monoclinic SrZnB₂O₅ [No. 5] by PBE0 → magnetic moment 0.00 Bohr magnetons per atom